Computed values

We ran HSE06 on C6H2KN3O7 (P21/m) and found that its computed minimum direct energy gap is 2.66 eV and its computed Eg^SOC is 2.66 eV.

When BaAgCuBr5 (C2/c) is calculated with HSE06, the computed minimum direct energy gap is 0.32 eV.

We ran r2SCAN+rVV10 on C16H12N2NiO8S4 (P-1) and found that its computed minimum direct energy gap is 1.29 eV.

We ran HSE06 on LaNdAl2O6 (Imm2) (remark: 4f levels left out) and found that its computed minimum direct energy gap is 5.25 eV.

When CsCaNpBr6 (P-31c) is calculated with HSE06, the computed minimum direct energy gap is 3.83 eV.

When Cs2PuCl5 (Pnma) is calculated with r2SCAN+U, the computed minimum direct energy gap is 2.02 eV and the computed Eg^SOC is 1.78 eV.

We ran r2SCAN+rVV10 on CsRb2InBi2 (Ibam) and found that its computed minimum direct energy gap is 0.38 eV and its computed Eg^SOC is 0.08 eV.

When spinel MgGa2O4 (Fd-3m) is calculated with HSE06, the computed minimum direct energy gap is 5.14 eV and the computed Eg^SOC is 5.13 eV.

When Ag3TaF8 (C2/c) is calculated with r2SCAN, the computed minimum direct energy gap is 2.67 eV and the computed Eg^SOC is 2.60 eV.

We ran HSE06 on Ni2WSe4 (I-42m) and found that its computed minimum direct energy gap is 1.76 eV.

We ran r2SCAN+rVV10 on RbNaBeCl4 (P21/m) and found that its computed minimum direct energy gap is 6.07 eV.

We ran HSE06 on Li6O(AsO4)Br (F-43m) and found that its computed minimum direct energy gap is 5.65 eV and its computed Eg^SOC is 5.59 eV.

When C6H11Cl5OZr (P-1) is calculated with HSE06, the computed minimum direct energy gap is 4.80 eV and the computed Eg^SOC is 4.74 eV.

We ran HSE06 on LiAgSrCl4 (Imma) and found that its computed minimum direct energy gap is 4.72 eV and its computed Eg^SOC is 4.66 eV.

When IrF4 (Fdd2) is calculated with GW (G0W0@r2SCAN+U), the computed minimum direct energy gap is 3.72 eV, the magnitude of the valence-band-edge exchange splitting is 0.25 eV, the energy separation between the spin-up and spin-down conduction band minima is 1.84 eV, the quasiparticle renormalization factor Z at the VBM is 0.77 and the Z factor at the conduction band edge is 0.78.

We ran HSE06 on RbIF6 (R-3) and found that its computed minimum direct energy gap is 5.26 eV, its computed Eg^SOC is 4.79 eV and its computed lowest direct bandgap including spin-orbit interaction is 4.83 eV.

We ran GW (G0W0@r2SCAN) on CdZnTe2 (P-4m2) and found that its computed minimum direct energy gap is 2.06 eV, its quasiparticle renormalization factor Z at the VBM is 0.78, its Z factor at the conduction band edge is 0.80, its computed Eg^SOC is 1.80 eV and its computed lowest direct bandgap including spin-orbit interaction is 1.80 eV.

When Ta2Ir2AlSb (I-42d) is calculated with HSE06, the computed minimum direct energy gap is 1.24 eV, the computed Eg^SOC is 1.19 eV and the computed lowest direct bandgap including spin-orbit interaction is 1.19 eV.

When NiSnF6 (C2/m) is calculated with HSE06, the computed minimum direct energy gap is 5.40 eV and the computed Eg^SOC is 5.35 eV.

When C11H10Cl2N2NiO (P-1) is calculated with HSE06, the computed minimum direct energy gap is 2.68 eV.

We ran r2SCAN+rVV10 on NaAc2InTe4 (P2/m) and found that its computed minimum direct energy gap is 1.26 eV and its computed Eg^SOC is 0.81 eV.

We ran r2SCAN+U on K2Cu(SeO4)2 (P-1) and found that its computed minimum direct energy gap is 2.90 eV.

When K3AsO3Se (P2_1/m) is calculated with HSE06, the computed minimum direct energy gap is 4.06 eV and the computed Eg^SOC is 4.00 eV.

When Li2PuSbS4 (P2/m) is calculated with HSE06, the computed minimum direct energy gap is 1.68 eV.

When CoSbAs (P2_1/c) is calculated with HSE06, the computed minimum direct energy gap is 0.68 eV, the computed Eg^SOC is 0.11 eV and the computed lowest direct bandgap including spin-orbit interaction is 0.68 eV.

We ran r2SCAN+U on La4CuZnRh2O12 (P-1) and found that its computed minimum direct energy gap is 0.17 eV.

When Y6CoI10 (P-1) is calculated with HSE06, the computed minimum direct energy gap is 0.74 eV and the computed Eg^SOC is 0.68 eV.

When Na2Ru(OH)6 (P-3) is calculated with HSE06, the computed minimum direct energy gap is 2.30 eV.

We ran r2SCAN+U on K2NaNpCl6 (P2_1/c) and found that its computed minimum direct energy gap is 2.85 eV and its computed Eg^SOC is 2.70 eV.

When MgAs2Se4 (R-3m) is calculated with HSE06, the computed minimum direct energy gap is 1.20 eV and the computed Eg^SOC is 1.11 eV.

When MgZnGeO4 (Imma) is calculated with HSE06, the computed minimum direct energy gap is 4.03 eV and the computed Eg^SOC is 4.03 eV.

When NaLi2IrCl8 (P-1) is calculated with HSE06, the computed minimum direct energy gap is 0.61 eV.